Computed values

Calculations on a free-standing 0.8 nm diameter [110] nanowire of PtAl [P213] (24 atoms per repeat, as Al12Pt12) with PBEsol on rescaled r2SCAN geometries yield a density of states at the Fermi level of 0.476 states/(eV atom).
Calculations on the V_O defect in HfO2 [Pca21] (-1 charge state, spin-1/2, at the O site with 4 Hf neighbors at an average distance of 2.18 Å, near-C1 symmetry) with HSE06 (remark: the electron may be partly the host's own) yield a net spin on all the Hf atoms of 0.70 electrons and a net spin on all the O atoms of 0.30 electrons.